Formula	Symmetry	Method	Result
Ag3As	Pmmn	DFT-r2SCAN	formation energy 0.08 eV per atom
orthorhombic InAl<sub>3</sub>P<sub>4</sub>	Pmm2	DFT-PBEsol	lowest optical phonon at the zone centre (negative if imaginary) 78.46 cm⁻¹
cubic ZrRuCoGa	F-43m	r2SCAN-L	calculated band gap 0.00 eV
tetragonal CSi<sub>2</sub>	I4<sub>1</sub>/amd	SCAN	density of states within about 0.2 eV of the Fermi level 0.142 states/eV per atom